{"compound": "Sn6Ge3Pb2Si", "space_group": "C2", "method": "DFT-PBEsol", "remark": "doubtful: it includes the strain energy of another functional's geometry", "alloy formation enthalpy from the P-4m2 parent compounds Sn2GeSi and Sn2GePb [meV per atom]": 5.683}